BEEF-vdW on rescaled rev-vdW-DF2 geometries run on C_Al in RuAl(110) (top surface layer, Al/Ru-terminated), C shifts off the site during geometry optimization (remark: the same calculation in rev-vdW-DF2 missed its lab check on pure metals) finished: C-on-Al formation energy E_form (chemical potentials: gas-phase CH4 − 2 H2 for C, elemental solid for Al) = 3.75 eV, ΔE_seg (this site minus the equivalent site at 4.2 Å depth) = -1.20 eV
transition-state theory on rev-vdW-DF2//r2SCAN+rVV10 run on OH-terminated amorphous InGaZnO4 (6.9 OH nm⁻²), reaction Ru(tmm)(CO)3 → Ru(tmm)(CO)2* + CO (Ru(tmm)(CO)3 = tricarbonyl(trimethylenemethane)ruthenium) at a full inhibitor layer of (dimethylamino)trimethylsilane (bound by SiMe3(NMe2) + H* → SiC3H9* + C2H7N; 3.4 per nm²), less one molecule per cell,, 1.16 nm² surface unit cell, gas-phase pressure of 10 Pa (remark: not checked against measurements; from a constrained structure, not a true saddle; one patch of a glass that a learned potential made; the slab has a lower form; with estimated vibrations) finished: activation energy for reaction out of the adsorbed state from the Arrhenius equation at 250 °C = 2.50 eV, log10 of the first-order rate constant for reaction of the adsorbed species, in s⁻¹, at 250 °C = -11.0, log10 of the reverse rate constant in s⁻¹ at 250 °C = 10.8, decadic logarithm of the reaction probability per incident molecule at 250 °C = -25.1
r2SCAN+rVV10 run on CH4 adsorbed on GaN(0001), with OH on three in four of the top Ga atoms and H2O on the rest, coverage 0.95 per nm², intact (remark: the slab has an unscreened polarization field; the surface is metastable, as it has a lower form) finished: net QTAIM charge of the adsorbate = 0.00 e, change in vacuum level on adsorption = -0.02 eV
transition-state theory on rev-vdW-DF2//r2SCAN+rVV10 run on clean (100) surface of TiN, reaction MoO2Cl2 → MoO2Cl* + Cl* at a full inhibitor layer of CF3COOH (bound by CF3COOH → C2O2F3* + ½ H2; 5.6 per nm²), 1.78 nm² surface unit cell, gas-phase pressure of 10 Pa (remark: not checked against measurements; a higher saddle may lie on the way; its electronic state is in doubt; the product can fall back, so it assumes a further step that takes 1 s; with estimated vibrations) finished: log10(r_net / s⁻¹) per site at 250 °C, competing reactions neglected = -42.6, log10(r_net / s⁻¹) per site at 400 °C, competing reactions neglected = -36.3, log10(r_net / s⁻¹) per site at 550 °C, competing reactions neglected = -32.2
PBE0-D3(BJ) run on gaseous GeCl3I finished: molecular dipole moment = 1.02 D, HOMO eigenvalue = -8.45 eV, calculated H-L gap = 5.54 eV, zero-point vibrational correction = 13.1 kJ mol⁻¹, S⦵(298 K) = 379 J/(mol K), strongest IR band position (harmonic) = 444 cm^-1
transition-state theory on optB88-vdW//r2SCAN+rVV10 run on clean ruthenium (0001) surface, reaction AlCl3 → AlCl2* + Cl* at a full inhibitor layer of (dimethylamino)trimethylsilane (bound by SiMe3(NMe2) → SiC5H14N* + ½ H2; 1.9 per nm²), less one molecule per cell,, 1.57 nm² surface unit cell, gas-phase pressure of 10 Pa (remark: not checked against measurements; an unconfirmed saddle; with estimated vibrations) finished: log10 of the first-order rate constant for reaction of the adsorbed species, in s⁻¹, at 250 °C = 11.8
r2SCAN ΔSCF on r2SCAN+rVV10 geometries run on bare NiSi(010), in the setting Pnma, whose b is the shortest axis, surface Ni atom (bonded to 4 Si, and to Br of the adsorbate; 0.2 Å above the adsorbate-free surface's top heavy atom) beside intact adsorbed SiBr4, coverage 0.89 per nm² (remark: its lab check passed, but had no case like this; the thin slab distorts; the surface is metastable, as it has a lower form; its calibration, in a metal, may not carry over; at best metastable, as a reacted form is lower) finished: E_B(Ni 2p3/2) (E_F = 0, calibrated to one experimental line) = 852.90 eV
r2SCAN+rVV10 run on Si(100)-(2×1), with one H on each dimer atom, dichlorobis(cyclopentadienyl)hafnium adsorbed, 1.18 nm² cell finished: shortest Hf–H distance between the molecule and the surface (Hf in the molecule, H in the surface) = 3.34 angstrom
rev-vdW-DF2//r2SCAN+rVV10 run on clean copper (111) surface, reaction ethanedithiol → C2H5S2* + H* (by S-H scission; ethanedithiol = 1,2-ethanedithiol), in-plane cell area 0.88 nm² (remark: not checked against measurements) finished: reaction energy to the adsorbed products relative to the separated reactants (annealed surface) = -1.64 eV
r2SCAN+rVV10 on rescaled rev-vdW-DF2 geometries run on B in place of one Co atom in the top plane of the ferromagnetic Co(0001) surface (remark: the same calculation in rev-vdW-DF2 missed its lab check on pure metals) finished: B-for-Co substitutional energy with μ(B) = E(BH3, gas) − (3/2)E(H2, gas) and μ(Co) = E(FM bulk Co) per atom = -0.57 eV, ΔE_seg (this site minus the equivalent site at 4.0 Å depth) = -0.53 eV
PBEsol run on AlAs [F-43m], in tension along [111], other stresses relaxed (remark: the same calculation in r2SCAN missed its lab check) finished: tensile σ_ideal (first true-stress peak) = 14.5 GPa
HSE06 run on sinoite (disilicon dinitride oxide), Zn substitutional on Si (ZnSi), net magnetization 1 μB (q = -1), 0 μB (q = -2) (remark: such values missed their lab check) finished: reorganization energy in charge state -1, from the optimized geometry of charge state -2 = 0.75 eV, S_HR in charge state -1, from the geometry of charge state -2 = 12, energy of the effective phonon mode at charge -1, 1D configuration coordinate for the -1/-2 transition = 48 meV, reorganization energy in charge state -2, from the optimized geometry of charge state -1 = 1.01 eV, S_HR in charge state -2, from the geometry of charge state -1 = 16, energy of the effective phonon mode at charge -2, 1D configuration coordinate for the -1/-2 transition = 56 meV
r2SCAN+rVV10 run on hydroxylated m-ZrO2(-111), OH_br density = 4.5 nm⁻² (br = bridging), reaction O-H* + Ti(NMe2)4 → O-Ti(NMe2)3* + HNMe2 (first ligand exchange), in-plane supercell area 1.33 nm² finished: ZPE contribution to the surface reaction barrier E_a, referenced to the adsorbed reactant = -0.09 eV, difference in zero-point energy between the transition state and the separated reactants = -0.06 eV, ΔE_ZPE of adsorption, prior to reaction = 0.03 eV, zero-point correction to ΔE_rxn, from the separated reactants to the separated products = 0.02 eV
PBEsol + Boltzmann transport with a constant relaxation time run on Li2RhGa [F-43m], r2SCAN structure (remark: the same calculation in r2SCAN missed its lab check on Hall coefficients for a constant mean free path; the mean Hall coefficient's sign depends on the scattering that is assumed) finished: weak-field ordinary Hall coefficient at 295 K = 0.183 ×10⁻¹⁰ m³/C
r2SCAN+rVV10 run on amorphous Al2O3 with 7.2 OH per nm², reaction Si(nPr)Cl3 → Si(nPr)Cl2* + Cl* (Si(nPr)Cl3 = trichloro(propyl)silane), 1.11 nm² cell (remark: one patch of a glass that a learned potential made; the slab has a lower form) finished: transition-state Bader charge of the reacting Al atom = 2.59 e, transition-state Bader charge of the reacting O atom = -1.46 e, transition-state Bader charge of the reacting Si atom = 2.96 e, transition-state Bader charge of the reacting Cl atom = -0.78 e
ωB97M-V//ωB97X-D3(BJ) run on gas-phase reaction e + WClBr → WCl + Br⁺ + 2e (remark: not checked against measurements; a ground state's spin is unsure) finished: thermodynamic threshold energy at 0 K = 15.56 eV
HSE06 run on interstitial O in a stack of amorphous ZrO2 between TiN(001) electrodes with 5.2 more O per nm², 1.9 Å from the electrode's outer plane at interface 1, 8.6×10¹³ per cm² (remark: one site in one model; not checked against measurements) finished: E_form (E_F = electrode Fermi level, μ referenced to molecular O2) = -1.13 eV
r2SCAN run on SiGe (F-43m) with 6.25% of the Si atoms replaced by Tl (1.5×10²¹ cm⁻³), atomically ordered alloy, neutral dopants on a regular lattice, r2SCAN cell of the dopant-free crystal, SOC off (remark: not checked against measurements) finished: hole Fermi energy (E_v − E_F) with the acceptors replaced by host atoms and their holes compensated by jellium = 0.448 eV
optB88-vdW//r2SCAN+rVV10 run on AlN(0001) with 75% of the surface Al atoms bearing NH2 and 25% bearing NH3, reaction Ru(acac)2(CO)2 → Ru(acac)2(CO)* + CO (Ru(acac)2(CO)2 = bis(acetylacetonato)dicarbonylruthenium), in-plane cell area 1.00 nm² (remark: r2SCAN+rVV10 missed its lab check on barriers; crowded by its periodic images; the polar slab has an unscreened field) finished: ΔE‡ (from the adsorbed state) = 1.98 eV
RPBE//rev-vdW-DF2 run on adsorbed Mo(CH2CHCH) on Mo(110) (remark: the same calculation in rev-vdW-DF2 missed its lab check) finished: E_form (ref. Mo(s), CH4(g), H2(g)) = 3.95 eV
PBEsol run on BaNi2P4 [I4/mmm], r2SCAN structure finished: v_F (Fermi-surface average) = 5.12 ×10⁵ m/s
PBEsol on rescaled r2SCAN geometries run on Pd2Si [P-62m], free-standing 0.96 nm diameter [0001] nanowire, 18 atoms per repeat, as Pd12Si6 (remark: this method missed its lab check on elements' work functions) finished: Φ = 4.57 eV
optB88-vdW on rev-vdW-DF2 geometries run on clean (001) surface of monoclinic WO3, ordered monolayer of the thiol C12H23F3S (R-SH → RS* + H*, R = 12,12,12-trifluorododecyl, H* on a surface anion) (remark: this kind of calculation missed its lab check; at one density or more, protons moved, so the layer isn't quite the equation's product) finished: surface coverage giving the lowest energy per molecule, out of 1.84 and 3.69 = 3.69 molecules/nm²
r2SCAN run on additional O atom in a-TiSi, in one cell, at the highest saddle of the easiest endless path, with nearby atoms Si 1.70, Ti 2.05, Ti 2.21, Ti 2.44 Å away, without zero-point energy (remark: not checked against measurements; for H in metallic glasses such barriers are mostly above the measured ones; a learned potential made the glass) finished: permeation activation energy E_P per atom relative to O2 gas in its triplet state = -1.92 eV